Computed values

compound	system	functional	remark	result
TS of the silylation SiH3N(CH3)2(g) + SiH4(g) → Si2H6(g) + HN(CH3)2(g)	singlet pathway	ωB97X-D3(BJ)	-	distance between the H and N atoms of the bond being made 1.11 Å; Mayer bond order of the developing hydrogen–nitrogen bond 0.65
methylated amorphous SiO2 with 2.8 Si-CH3/nm² and 1.4 OH/nm² (model of SiOCH)	methoxo(methyl)bis(methylcyclopentadienyl)hafnium adsorbed, 1.45 nm² supercell, gas pressure 10 Pa	transition-state theory on rev-vdW-DF2//r²SCAN+rVV10	not checked against measurements; one patch of a glass that a learned potential made; the slab may have a lower form	base-10 logarithm of the equilibrium fractional coverage of the intact adsorbate at 250 °C, without reactions -7.7